Simulation summary

compound, symmetry, system, functional, result
gamma-TiCu, -, -, PBEsol+D3(BJ)-ATM, theoretical band gap Eg 0.0 eV
Ti₄InPbN₂, P6̄m2, ε_biax = -3.6% in the (0001) plane, DFT (r2SCAN), relative change in the (0001) interplanar spacing 3.531 %
YbI2, Pnnm, -, MACE-MPA-0 (machine-learned potential), G_VRH 9.72 GPa; E_VRH 24.76 GPa; νH 0.274; longitudinal sound speed in the polycrystalline material 2.336 km/s; vt (polycrystal) 1.304 km/s; Debye temperature from elastic wave velocities 125.0 K
Ti₂NbVSi₄, Pmmm, -, OFR2, formation energy from the elements -0.4 eV atom⁻¹